Calculated properties

Q: What does one-shot HSE06 on r2SCAN+rVV10 orbitals and geometries give for a slab model of the tetragonal HfO2 (101) surface (P42/nmc, free-standing, 6 cation layers) (indexed on a 3.6 × 3.6 × 5.2 Å cell, with 2 H2O taken up on each face, doped with 1 Ti for Hf per 45 Å² cell, dopants in the outermost cation layer at the face with the lower vacuum level before doping) (remark: the same calculation in r2SCAN+rVV10 missed its lab check; includes the doped film's leaving its phase)?
A: The segregation energy from the film's middle (negative if favorable) is -0.684 eV per Ti.

Task: estimate the PBEsol on r2SCAN+rVV10 geometries result for a free-standing (001) film of 6 cation layers cut from antipolar orthorhombic (Pbca) ZrO2 (indexed on a 10.1 × 5.3 × 5.1 Å cell, bare, doped with 1 Ti for Zr per 53 Å² cell, dopants in the outermost cation layer) (remark: the same calculation in r2SCAN+rVV10 missed its lab check).
Answer: segregation energy from the film's middle (negative if favorable) -0.882 eV per Ti

Q: What does r2SCAN on r2SCAN+rVV10 geometries give for a substrate-free Hf0.5Zr0.5O2 film with a thickness of 6 cation layers, cut parallel to the (010) plane of the polar Pca21 crystal (polar axis c, Hf and Zr in alternate planes, 2×1 cell, bare, doped with 1 Ti for Hf per 53 Å² cell, dopants in the outermost cation layer) (remark: the same calculation in r2SCAN+rVV10 missed its lab check)?
A: The segregation energy from the film's middle (negative if favorable) is -0.637 eV per Ti.